DFT results

crystal & space group & method & remark & top zone-centre optical mode [1/cm] \\
\hline
Li7TaO6 & R3 & r²SCAN & without LO-TO splitting & 757 \\